At the r2SCAN+rVV10 level, the etch step (*Si)(*SiF)2SiF + HF(g) → (*Si)(*SiF)SiF2 + *SiHF (HF breaking the Si-Si chain bond) on fluorine-terminated silicon (110) with one Si-F bond per top-layer atom (1.25 nm² surface cell) shows a zero-point correction to the activation barrier (from the adsorbed state) of -0.11 eV, a zero-point correction to the transition-state energy (relative to the separated reactants) of -0.06 eV, a zero-point correction to the adsorption energy before reaction of 0.05 eV and a zero-point correction to the reaction energy (from the separated reactants to the product) of 0.05 eV.
According to r2SCAN+rVV10, the reaction O-H* + SiPh(OMe)3 → O-Si(OMe)3* + C6H6 (first ligand exchange) on OH-terminated amorphous SiO<sub>2</sub> (4.1 OH/nm²) (1.45 nm² surface cell) (remark: one patch of a glass that a learned potential made) has a zero-point correction to the activation barrier (from the adsorbed state) of -0.06 eV, a zero-point correction to the transition-state energy (relative to the separated reactants) of -0.05 eV, a zero-point correction to the adsorption energy before reaction of 0.01 eV and a zero-point correction to the reaction energy (from the separated reactants to the separated products) of 0.04 eV.